Simulation summary

gaseous Rh(acac), name: (acetylacetonato)rhodium; binary-encounter-Bethe (BEB) theory on Hartree-Fock orbitals with an ωB97M-V threshold (remark: not checked against measurements; Hartree-Fock's electronic state may differ from DFT's; a ground state's spin is unsure; spin-contaminated); total electron-impact ionization cross section at 50 eV 19.0 Å²; total electron-impact ionization cross section at 70 eV 20.5 Å²; total electron-impact ionization cross section at 100 eV 20.3 Å²; total electron-impact ionization cross section at 200 eV 16.7 Å²; total electron-impact ionization cross section at 500 eV 10.1 Å²; total electron-impact ionization cross section at 1000 eV 6.21 Å²